Calculated properties

r2SCAN run on In7BiSb2Te6 (space group C2, No. 5) finished: mass density = 5.74 g/cm^3, signed distance to the hull of all other phases (positive above) = 37 meV per atom, crystal binding energy relative to isolated atoms = 2.72 eV atom⁻¹
r2SCAN run on MnCe3C3 (space group Cmcm, No. 63) finished: highest magnetic moment on any atom = 1.61 μB, magnetic polarization J = 0.00 T, magnitude of the spin polarisation of the Fermi-level density of states = 0.00 %, energy gain of the FM state over the most stable alternative spin configuration = -13 meV per magnetic atom
r2SCAN run on Pt5P5HS5Cl2 (space group Cc) finished: incompressibility = 38 GPa
r2SCAN run on Sn2Pb4SbAsO13 (space group C2, No. 5) finished: mean atomic volume = 13.7 Å^3/atom
PBE0 run on RaHfO3 (space group Pm-3m) finished: PBE0 band gap = 5.97 eV
at 0 K, r²SCAN run on CaMgSi2As4 (space group I-4) finished: max. clamped EO coefficient rij = 1.53 pm/V, clamped Pockels figure of merit n³r maximised over direction = 45.0 pm/V, max. n³r^S/ε (ε parallel to the field) = 2.83 pm/V
rev-vdW-DF2 run on BaAlSi (space group P4/nmm) finished: mass density = 4.12 g/cm^3, signed distance to the hull of all other phases (positive above) = 91 meV per atom, density of states at the Fermi energy = 0.86 per eV per atom
r2SCAN run on Sn2SbSe (space group R-3m) finished: magnetization M = 0.00 μ_B/atom
rev-vdW-DF2 run on SnIn2 (space group P-3m1, No. 164) finished: mass density = 7.09 g/cm^3, signed distance to the hull of all other phases (positive above) = 9 meV per atom, density of states at the Fermi energy = 0.54 per eV per atom
r2SCAN run on Hg8Na (space group P6/mmm, No. 191) finished: heat of formation = -0.08 eV atom⁻¹
r²SCAN+U run on CuTiO3 (space group P-1), gap: HSE06, wavelength: 193, thickness: 500 finished: calculated EP at the smallest direct gap = 0.00 eV
r²SCAN+U run on AlCoBeO4 (space group P4122, No. 91) finished: shear modulus of elasticity = 160 GPa, Young's modulus E = 391 GPa
r²SCAN, from the Fermi surface run on NbTiS (space group P4/nmm, No. 129) finished: mean intraband plasma frequency = 4.00 eV
HSE06 run on CoSbSe (space group Pbca) finished: calculated Eg = 1.10 eV
r2SCAN run on Sr2YbNb4O8Te (space group P21/m), temperature: 300 finished: r2SCAN BTE lattice thermal conductivity along c at 300 K = 1.91 W/m·K
Boltzmann transport at a constant relaxation time (r²SCAN's bands fitted to HSE06's, with spin-orbit coupling) run on La2ScCu3Sb4 (space group I-42d), temperature: 300, bands: hse06, doping: 20 finished: CRTA Seebeck coefficient α at an n-type carrier density of 10²⁰ cm⁻³ and 300 K = -53 μV K⁻¹, electron m*_cond at n = 10²⁰ cm⁻³ and 300 K = 0.38 m₀, Fermi surface complexity factor at 300 K for an electron concentration of 10²⁰ cm⁻³ = 1.0, maximum n-type power factor at 300 K (τ = 10 fs) = 1.8 μW/(cm K²), peak thermoelectric power factor (PF) for electrons along the most favorable axis at 300 K with a constant relaxation time of 10 fs = 2.3 μW/(cm K²), n-type power factor anisotropy at 300 K (best-axis peak over worst-axis value at the same doping) = 1.4
r2SCAN run on Li2CaAg4 (space group I4/mmm) finished: r2SCAN electron-phonon resistivity at 300 K in the lowest-resistivity direction = 7.46 uOhm cm, r2SCAN electrical resistivity anisotropy ratio (max/min) = 1.13, r2SCAN electron-phonon resistivity at 77 K in the Ziman approximation = 1.40 uOhm cm, temperature coefficient of the phonon-limited resistivity at 300 K in r2SCAN = 0.362 % per K, Drude mean free time of electrons at 300 K from the r2SCAN functional = 17.5 fs, Drude plasma frequency calculated with r2SCAN = 5.88 eV
r2SCAN run on HfTi2Nb4 (space group R-3m), (10-17) surface finished: E_surf = 1.99 J m-2
HSE06 run on Zn2BiBF4 (space group I-4, No. 82) finished: magnetization M = 0.00 μ_B/atom
r2SCAN run on IrSiSe (space group P21/c) finished: r2SCAN-calculated ε_inf = 14.62
HSE06 run on La3TeI7 (space group P3m1, No. 156) finished: calculated minimum direct band gap = 3.07 eV
PBEsol run on In7Si2O8 (210) surface (space group Fm-3m, No. 225) (remark: perhaps lowered by a distortion) finished: E_surf = 0.20 J m-2
r²SCAN+rVV10 run on BiLi3Te (space group P4/nmm, No. 129) finished: calculated Eg = 0.00 eV
r2SCAN run on V3Cd3Na4O12Cl (space group P-43n, No. 218) finished: heat of formation = -2.12 eV atom⁻¹
r²SCAN with the coupling to phonons run on Al2MoMgB8 (space group P6/mmm, No. 191) finished: electronic specific heat coefficient γ calculated with r2SCAN = 8.30 mJ/(mol K²)
r2SCAN run on SnGa4Sb3 (213) surface (space group I-42m, No. 121) finished: E_surf = 0.63 J m-2
r²SCAN+rVV10 run on SnBaTl2Te4 (space group I-42d, No. 122) finished: Λ50 at 300 K (phonon BTE, r2SCAN) = 17.6 nm, four-phonon (4ph) share of scattering among the phonons responsible for heat transport at 300 K from the Peierls–Boltzmann equation in r2SCAN = 10.0 %
r²SCAN+rVV10 with the gap of HSE06, with independent particles run on chalcopyrite LiGaTe2 (space group I-42d), gap: HSE06 finished: film thickness required to reach an optical density of 3 at 193 nm = 47 nm, film RI at 193 nm = 2.00, k (film, λ = 193 nm) = 2.22
r²SCANh run on SrCaHgGe (space group P4/nmm) finished: mean atomic volume = 27.4 Å^3/atom
r²SCAN+rVV10 run on NbTi5Sb2 (space group P-4m2, No. 115) finished: heat of formation = -0.45 eV atom⁻¹
r²SCAN with independent particles and HSE06's gap run on Mo12W13Se24S26 (space group P-6, No. 174), gap: HSE06, wavelength: 589, thickness: 500 finished: polarization-dependent absorption edge shift = 0.52 eV, absorption coefficient at 589 nm = 0.40 per μm, photovoltaic efficiency limit for an absorber thickness of 500 nm = 13.6 %, ion-clamped dielectric constant within the independent-particle approximation (IPA) = 11.70
r²SCAN+rVV10 with independent particles and HSE06's gap, at 589 nm run on NbLiO2 (space group P63/mmc, No. 194) finished: optical birefringence at λ = 589 nm (provided ħω is below the direct bandgap) = 1.347, refractive index at 589 nm (for photon energies below the direct gap) = 3.13